First-principles data

| Crystal | Space group | Case | Method | Remark | Result |
|---|---|---|---|---|---|
| hydroxylated α-Al2O3(0001), with 15.3 bridging OH per nm² | - | O atom (in CH3AlClO3; bonded to 2 O; accepting an H bond from O) of the adsorbed product of the step O-AlMeCl* + O3 → O-AlCl(OOOMe)* (earlier: AlMe2Cl monomer binds at O-H and loses Me as CH4), coverage 0.73 per nm² | HSE06 ΔSCF on r²SCAN+rVV10 geometries | its lab check passed, but had no case like this; the product may have lower forms; less sure, as electrons probably drifted into a level that the hole pulls down | EB(O 1s) (adsorbate-free surface E_vac = 0, calibrated to one experimental line) 538.81 eV; O 1s core-level shift with respect to the substrate line 4.65 eV |
| the reaction CH3OH* → CH2OH* + H* on Mo(110) precovered with 10.7 O per nm² | - | 1.12 nm² cell | optB88-vdW//rev-vdW-DF2 | the same calculation in rev-vdW-DF2 missed its lab check on clean surfaces' barriers; the layer rearranges into a lower form than its reference; the layer has a lower arrangement that the search missed | reverse barrier height, Eb,rev, from products at infinite separation on the surface 1.02 eV |
| α-cristobalite SiO2(101) with 4.9 single silanols per nm² | - | P atom (in a molecule with no bond to the surface; bonded to 3 C) of intact adsorbed PEt3, coverage 0.61 per nm² | r²SCAN ΔSCF on r²SCAN+rVV10 geometries | its lab check passed, but had no case like this | EB(P 2p3/2) (adsorbate-free surface E_vac = 0, calibrated to one experimental line) 135.60 eV |
| 4H-SiC | P63mc | S on Si's site next to a vacancy of Si, in the lowest form on its migration path | r2SCAN | a rival form or path lies close; the supercell may bias an open shell's anisotropy; not checked against measurements | lowest eigenvalue of the elastic dipole tensor in charge state +1, with the Fermi level at the VBM (positive for lattice expansion) -30.9 eV; middle eigenvalue of the elastic dipole tensor, charge state +1, EF at the valence band maximum (positive for lattice expansion) -7.3 eV; highest principal component of the elastic dipole tensor, P_max (charge state +1, Fermi level at the valence band maximum, positive for expansion of the host) 0.9 eV |
| a-In-Zn-O (cation ratio In:Zn = 1:5) | - | Zn atom (bonded to 4 O at 1.90 to 2.20 Å), sample 5, generated by quenching, no defect introduced | r2SCAN | such values missed their lab check; a learned potential made the glass; the sign means little, as η is near 1 | ⁶⁷Zn quadrupole coupling constant (C_Q) -24.7 MHz; EFG asymmetry parameter η 0.98 |
| a single Sb adatom at an A step (with a square microfacet) of Au(111) | - | - | r²SCAN+rVV10 | this method missed its lab check on barriers | terrace migration energy for hopping, upper terrace 0.168 eV; activation energy for adatom hopping along the foot of the step 0.600 eV; descent saddle-point energy for the hop mechanism, relative to the upper-edge adsorption site 0.498 eV; Ehrlich–Schwoebel barrier for hopping (step-descent saddle energy minus terrace saddle energy) 0.097 eV; activation energy for step descent via the exchange mechanism, starting at the upper edge 0.141 eV; step-edge (Ehrlich–Schwoebel) barrier for interlayer exchange, descent saddle minus terrace saddle -0.260 eV |
| 1T-HfS2 | P-3m1 | interstitial Co | HSE06 | a lower state may be missing; less sure for a partly filled d or f shell; this method missed its lab check | (+2/+1) defect level above the top of the valence band 0.97 eV; (+2/+1) defect level below the bottom of the conduction band 0.89 eV |
| SiFI₂(ads) → SiFI(ads) + I(ads) on HfSi(210) (Si termination, b < c < a setting) | - | - | r²SCAN+rVV10//rev-vdW-DF2 | the same calculation in rev-vdW-DF2 missed its lab check | ETS − EIS, with the adsorbed reactant as initial state 0.10 eV |
| zinc-blende InAs | F-43m | Cr on In's site, charge +1, 2 unpaired electrons, no free-carrier scattering, 1e20 defects/cm³ | r²SCAN + T-matrix and Boltzmann transport | this method missed its lab check on dopants that give free carriers; the defect's scattering is probably a little low; leaves out scattering by the defect's spin or reorientation; the host's gap nearly or wholly closes in this functional | κL reduction at 300 K 33 %; added lattice thermal resistivity Δ(1/κL) at 300 K 20 m K/kW |
| clean rutile TiO₂(110) | - | ordered monolayer of the thiol C10H5F17S (R-SH → RS* + H*, R = 1H,1H,2H,2H-perfluorodecyl, H* on a surface anion), grafting density 2.09 molecules/nm², 2 per simulation cell | rev-vdW-DF2 | this kind of calculation missed its lab check; sensitive to the slab's thickness | monolayer thickness (top atom of the uncoated surface to top atom of the molecules, excluding H) 8.9 Å |
| monoclinic zirconia | - | C substitutional on O paired with a Mg substitutional on Zr (C_O–Mg_Zr), charge 0, spin 1, on the O site with 3 Zr at a mean 2.09 Å, about C1 symmetry, nucleus: Zr with 6 O at 2.11 to 2.20 Å and 1 C at 2.36 Å, 2.36 Å from the atom with the most spin | PBEsol on HSE06 geometries | the isotropic part is numerically unsure by about 3 MHz; the isotropic part lacks core polarization | isotropic component of the ⁹¹Zr hyperfine tensor -31.2 MHz |
| monoclinic hafnium oxide | P2₁/c, #14 | Bi substitutional on Hf (Bi_Hf), charge 0, spin 1/2, about C1 symmetry, nucleus: O with 2 Hf at 2.03 to 2.11 Å and 1 Bi at 2.13 Å, 2.13 Å from the atom with the most spin | DD-PBE0 on HSE06 geometries | this charge is never the stable one | isotropic ¹⁷O hyperfine constant A_iso -46.7 MHz; ¹⁷O dipolar hyperfine coupling T (A∥ = a_iso + 2T) -18.3 MHz; ¹⁷O CQ -4.01 MHz; N↑ − N↓ in the atom's Voronoi cell 0.107 electrons |
| hafnon (hafnium silicate) | - | Mn substitutional on Hf (Mn_Hf), charge 0, spin 3/2, about C2v symmetry, nucleus: O with 1 Si at 1.60 Å and 1 Hf at 2.00 Å, 2.81 Å from the atom with the most spin, mean of 2 alike | PBEsol on HSE06 geometries | - | isotropic ¹⁷O hyperfine constant A_iso -1.59 MHz; ¹⁷O dipolar hyperfine coupling T (A∥ = a_iso + 2T) -1.53 MHz; ¹⁷O CQ -3.12 MHz; N↑ − N↓ in the atom's Voronoi cell 0.022 electrons |
| H outdiffusion at θ-CuAl₂(001) (Al termination) | - | 1.4 H/nm², most stable site at 2.15–5 Å depth → most stable site at depth ≤ 2.15 Å | BEEF-vdW on rescaled rev-vdW-DF2 geometries | not checked against measurements | Ea (overall, without ZPE) 0.30 eV |
| bare Ru(0001) | - | gain peak (mostly the C-C stretch of CH bonded to two C and Ru) in the infrared difference spectrum (after less before, reacting groups only, field normal to the surface, 20 cm-1 line width) of the step RuCp2 → Ru(C5H5)* + C5H5*, 1.0 nm² cell | r²SCAN+rVV10 | not checked against measurements; the product may have lower forms | IR intensity gain per cell, expressed as a single line of equal peak height 3.5 km/mol |
| third transition state in the aqueous cleavage of the Si-Ge bond of SiH(OH)₂-GeH₃ (a cluster model of SiGe) by HF with H₃O⁺ | - | 3 further explicit waters, etchant at 1 mol/L, its parts already together, associative path; at this point: 2 H transfers | B3LYP-D4/C-PCM | - | Si–Ge_LG distance (LG: leaving group) 4.172 Å; absolute value of the imaginary frequency 615 1/cm |
| AlMe2(OiPr) adsorbed on Ge(100)-(2×1), with one Cl on each dimer atom | - | coverage 0.78 per nm², intact | r²SCAN+rVV10 | at best metastable, as a reacted form is lower in r2SCAN+rVV10 | net atoms-in-molecules (Bader) charge on the adsorbate 0.02 e; ΔE_vac on adsorption 0.16 eV |
| the intermediate in the aqueous cleavage of the Si-C bond of Si(OH)-CH2 at a corner of the cage Si4(CH2)6, whose other corners bear H (a cluster model of SiC) by OH⁻ | - | 3 further explicit waters, etchant at 1 mol/L, associative path; at this point: adduct | ωB97M-V/SMD//B3LYP-D4 | - | Si(central)–C(leaving) Wiberg index 0.77; intrinsic atomic orbital partial charge on the central silicon atom 1.53 e; IAO charge q(C) of the leaving atom -1.08 e |
| tetragonal germanium dioxide | - | missing O atom (v_O), total spin moment of 0 μB in the +2 charge state and 1 μB in the +1 charge state | DD-r²SCAN | one charge is never the lowest (negative U); such values missed their lab check | Franck–Condon shift dFC in charge state +2, from the geometry of charge state +1 1.49 eV; Huang-Rhys parameter for charge state +2, from the relaxed geometry of charge state +1 32; ħω_eff, charge state q = +2, along the +2/+1 configuration coordinate 41 meV; ħω_eff, charge state q = +1, along the +2/+1 configuration coordinate 45 meV; emission bandwidth at 0 K for hole capture by a center of charge +1 0.66 eV |
| gaseous ZnCl(dmp) | - | name: chloro(3-dimethylaminopropyl)zinc | G0W0@ωB97X-D3(BJ)//ωB97X-D3(BJ) | not checked against measurements | EB of occupied level 20 (numbered from the HOMO, degenerate levels grouped) 23.2 eV; EB of occupied level 21 (numbered from the HOMO, degenerate levels grouped) 23.7 eV; EB of occupied level 22 (numbered from the HOMO, degenerate levels grouped) 24.9 eV; EB of occupied level 23 (numbered from the HOMO, degenerate levels grouped) 29.5 eV |
| a-Ga-Zn-O (cation ratio Ga:Zn = 2:1) | - | Ga atom (bonded to 4 O; 2.90 Å from the defect) at interstitial H (charge +1; as a hydroxyl; nearest metals Zn at 2.4 Å, Ga at 2.5 Å, Ga at 2.8 Å, Ga at 2.8 Å and Ga at 2.9 Å) | HSE06 on r²SCAN geometries | such values missed their lab check; a learned potential made the glass; includes a lasting rearrangement of the glass | C_Q (e²qQ/h) of ⁷¹Ga 16.7 MHz |
| gaseous Mo(C6H6)2 | - | name: bis(benzene)molybdenum | binary-encounter-Bethe (BEB) theory on Hartree-Fock orbitals with an ωB97M-V threshold | not checked against measurements | total electron-impact ionization cross section at 8 eV 2.28 Å²; total electron-impact ionization cross section at 10 eV 4.26 Å²; total electron-impact ionization cross section at 12 eV 6.67 Å²; total electron-impact ionization cross section at 15 eV 10.4 Å² |
| the sublimation 1/2 Bi2(Et)4(s) → BiC4H10(g) | - | molecular crystal, space group P21/c, 2 formula units per primitive cell | rev-vdW-DF2 | this method missed its lab check on differences between like compounds; this functional's sublimation energies depend on the pseudopotentials | electronic sublimation energy (no vibrational corrections) 139.5 kJ/mol; molar sublimation enthalpy Δ_subH_m(298 K) 134.8 kJ/mol |
| a-In-Zn-O (cation ratio In:Zn = 1:2) | - | Zn atom (bonded to 4 O; 3.99 Å from the defect) at interstitial H (charge -1; as H on metal; nearest metals Zn at 1.7 Å, Zn at 2.0 Å, In at 2.0 Å, In at 2.8 Å and Zn at 3.3 Å) | LAK on r²SCAN geometries | such values missed their lab check; a learned potential made the glass; it may ionize in a larger cell; usually not the lowest form at this charge; the sign means little, as η is near 1 | ⁶⁷Zn quadrupole coupling constant (C_Q) 19.8 MHz |
| wurtzite Al0.75Sc0.25N with Zn on 8.33% of the cation sites and Ti on 8.33% of the cation sites | - | stress-free, one quasi-random Al28Sc12Ti4Zn4N48 cell, uniform polarization reversal through the layered hexagonal structure | r²SCAN+rVV10 | - | V/N_cation at the transition state 21.93 Å3; c/a ratio in the transition-state geometry 1.295; computed energy gap (at the transition state) 1.4 eV |
| an extra Ti atom in hydrogenated amorphous silicon nitride (SiN:H) with 20% H | - | charge +4, mean over cells' lowest sites | r2SCAN | the glass is a bond-switching model | atoms-in-molecules (AIM) charge on Ti 2.08 e; total magnetization 0.0 μB |
| Si₃H₈* + I* → SiH₃SiH₂SiH₂* + HI* on Si-terminated tetragonal MoSi₂(112) at a precoverage of 5.6 I/nm² | - | lateral cell area: 1.24 nm² | rev-vdW-DF2 | this method missed its lab check on clean surfaces' barriers; the surface itself rearranges; the layer rearranges into a higher form than its reference, and a lower one may exist; the barrier may be far too high, as the path may not begin at the reactant's lowest pose; the search may have missed a lower arrangement of the layer | E_act vs. separately adsorbed reactants 1.37 eV; reverse barrier height, Eb,rev, from products at infinite separation on the surface 0.83 eV |
| layered hexagonal (held flat) AlN with Be on 8.33% of the cation sites and Ge on 8.33% of the cation sites | - | stress-free, one quasi-random Al40Be4Ge4N48 cell | r²SCAN+rVV10 | not checked against measurements | total energy relative to the wurtzite structure 257.4 meV per formula unit |
| cristobalite-like GeSe2 | I-42d | Ir on Ge's site | HSE06 | a further charge may be stable | most positive stable charge 1 e |
| Cl atom transfer from adsorbed Al(CH₃)Cl to the Al-terminated NiAl(100) surface, leaving Al(CH₃)* | - | - | rev-vdW-DF2 | this method puts whole depositions too far uphill | reaction energy with each species adsorbed separately -0.55 eV |
| the reaction Ni(CH2CHCH2)2* → Ni(CH2CHCH2)(CH2CHCH)* + H* on Si-terminated NiSi2(111) precovered with 15.6 Ni per nm² | - | 1.15 nm² cell | harmonic transition-state theory on rev-vdW-DF2 | this method missed its lab check on clean surfaces' barriers; the barrier may be too low, as DFT didn't follow the whole path; may be too fast, as any rise to the separated fragments isn't counted | log10 of the probability of reaction per surface impingement from the gas at 300 °C 0.0 |
| zinc-blende gallium arsenide | - | Sn substitutional on Ga paired with a missing Ga atom (Sn_Ga–v_Ga), most stable geometry for each charge state | HSE06 | it may have changed its form | strain-induced change in formation energy of the defect in charge state -1 with the Fermi level at the valence band maximum, most favourable orientation, (001) biaxial strain of -2% -244 meV |